Computed values

## clean Co(0001), surface Co atom (bonded to 9 Co, and to O of the adsorbate; 0.1 Å above the adsorbate-free surface's top heavy atom; one of 2 alike) beside intact adsorbed butanal, 1.19 nm⁻² coverage
r2SCAN ΔSCF on r2SCAN+rVV10 geometries results
remark: its lab check passed, but had no case like this; about the mean of a spin-split line
Co 2p3/2 binding energy shift relative to the substrate peak: -0.05 eV
initial-state contribution to the Co 2p3/2 core-level shift relative to the substrate peak: -0.11 eV
final-state component of the Co 2p3/2 CLS (referenced to the substrate line): 0.06 eV